{"formula": "Si5C", "sg": "P3m1", "case": "in the Ge5C lattice", "xc": "WC", "theoretical band gap [eV]": 0.00}
{"formula": "Cs4PdPtH4", "sg": "Cmmm", "xc": "GW (G0W0 from PBEsol)", "theoretical band gap [eV]": 2.17}
{"formula": "PbSnGe2", "sg": "Pmc2_1", "xc": "OFR2", "theoretical band gap [eV]": 0.00}
{"formula": "RhMoZr2", "sg": "P4/mmm", "case": "in the Zr2MoAg lattice", "xc": "HSE", "theoretical band gap [eV]": 0.00}
{"formula": "NaK3Te4O10", "sg": "Pm", "xc": "DSH", "theoretical band gap [eV]": 5.19}
{"formula": "AlGa3N2Sb2", "sg": "Pmm2", "xc": "LDA", "theoretical band gap [eV]": 0.00}
{"formula": "CuRhTa4", "sg": "Cmmm", "xc": "optB86b-vdW", "theoretical band gap [eV]": 0.00}
{"formula": "Ga3AlPAsSb2", "sg": "Pm", "xc": "HSE", "theoretical band gap [eV]": 0.82}
{"formula": "SrNa2I4", "sg": "C2/m", "xc": "DD-r2SCANH", "theoretical band gap [eV]": 6.09}
{"formula": "CaCu4In", "sg": "F-43m", "case": "+1.5% uniaxial strain along [001]", "xc": "v2-sregTM", "theoretical band gap [eV]": 0.00}
{"formula": "Zn2CdMg5O8", "sg": "P4/mmm", "case": "at p = 2.5 GPa", "xc": "DD-r2SCANH", "theoretical band gap [eV]": 3.64}
{"formula": "PdSrP", "sg": "I4_1md", "case": "ε = -1.5% along [100], all other strain components zero", "xc": "HSE", "theoretical band gap [eV]": 0.00}
{"formula": "trigonal selenium", "sg": "P3_121", "experiment": "band gap 1.74 eV", "xc": "HSE06+D3", "theoretical band gap [eV]": 2.10}
{"formula": "Sn3C", "sg": "P6_3mc", "xc": "HSE", "theoretical band gap [eV]": 0.00}
{"formula": "cadmium diarsenide (CdAs2)", "sg": "I4_122", "case": "ε = -2.4% along [110], all other strain components zero", "experiment": "unstrained CdAs2 (I4122): band gap 1.0 eV (approximate value, crystalline)", "xc": "M06-HF", "theoretical band gap [eV]": 5.39}
{"formula": "NaAgCdGeO4", "sg": "I-4", "xc": "GGA-PBEsol", "theoretical band gap [eV]": 0.55}